At the r2SCAN+rVV10 level, half-Heusler PtSnTh shows a net moment of 0.0 μB per atom.
At the r2SCAN level, CCr2Mo6N (space group Fm-3m) shows a net moment of 0.0 μB per atom.
At the r2SCAN level, As2K3Mn (space group Ibam) shows a net moment of 0.7 μB per atom.
At the r2SCAN level, Cr2NiB2 (space group Immm) shows a net moment of 0.0 μB per atom.